Computed values

formula, system, method, remark, free-surface segregation energy from a substitutional site in bulk WSi2 (negative if bound) (solute on the SiC fracture surface) [eV]
Cl substituting for Si at the coincidence interface of tetragonal WSi2(110) with Si-terminated 3C-SiC(111), "interfacial solute density of one atom per 0.71 nm², 4:9 surface cells in coincidence at 0.2°, SiC side strained by -1.7% and -2.5%", r²SCAN, "not checked against measurements; an idealized interface, with no sites tried inside the SiC; includes a transfer of charge that parted faces wouldn't have", -6.24